Calculated properties

Task: estimate the PBE0-D3(BJ)//ωB97X-D3(BJ) result for the process e⁻ + SiCl3(OSiH3) → SiCl3⁻ + SiH3O (DEA, gas phase) (remark: not checked against measurements).
Answer: thermochemical threshold at 0 K 2.70 eV

Q: What does PBE0-D3(BJ)//ωB97X-D3(BJ) give for the gas-phase ion-pair formation e⁻ + SiMe2Ph → SiMePh⁺ + CH3⁻ + e⁻ (remark: not checked against measurements)?
A: The thermochemical threshold at 0 K is 10.08 eV.

Task: estimate the r2SCAN-D4//ωB97X-D3(BJ) result for the gas-phase EI fragmentation pathway TaF2(NH2) + e⁻ → [TaF2]⁺ + NH2 + 2e⁻ (remark: not checked against measurements).
Answer: thermochemical threshold at 0 K 12.31 eV

Q: What does PBE0-D3(BJ)//ωB97X-D3(BJ) give for SF2⁺ formation from gas-phase SF2Cl (e⁻ + SF2Cl → SF2⁺ + Cl + 2e⁻) (remark: not checked against measurements)?
A: The thermochemical threshold at 0 K is 11.23 eV.

Task: estimate the ωB97M-V//ωB97X-D3(BJ) result for NHI⁺ formation from gas-phase NH2I (e⁻ + NH2I → NHI⁺ + H + 2e⁻) (remark: not checked against measurements; a ground state's spin is unsure).
Answer: thermochemical threshold at 0 K 13.63 eV

Q: What does CCSD(T)//ωB97X-D3(BJ) give for electron-impact dissociative attachment of ZrI4 gas forming ZrI3 and I⁻ (remark: not checked against measurements)?
A: The thermochemical threshold at 0 K is 0.43 eV.

Q: What does r2SCAN-D4//ωB97X-D3(BJ) give for the gas-phase dissociative ionization e⁻ + GeMe3(SMe) → GeMe3⁺ + SMe + 2 e⁻ (remark: not checked against measurements)?
A: The thermochemical threshold at 0 K is 9.60 eV.

Q: What does ωB97M-V//ωB97X-D3(BJ) give for the gas-phase dissociative electron attachment e⁻ + Rh(CO)3(NO) → Rh(CO)3 + NO⁻ (remark: not checked against measurements; the double hybrid and the other functionals disagree)?
A: The thermochemical threshold at 0 K is 1.02 eV.